Calculated properties

* reaction WOCl4(g) + 1/2 (CH3)2NNH2(g) → W(s) + CO(g) + 1/2 N2(g) + 4 HCl(g): r2SCAN+rVV10//rev-vdW-DF2 (remark: this method missed its lab check, putting depositions too far uphill) electronic reaction energy 3.40 eV, reaction free energy with each gas at 1 bar (200 °C) 0.25 eV, reaction free energy with each gas at 1 bar (300 °C) -0.31 eV, reaction free energy with each gas at 1 bar (400 °C) -0.86 eV